DFT results

r2SCAN run on Ba₂SrNAs [P4/mmm, No. 123] finished: atomic volume = 30.0 Å³/atom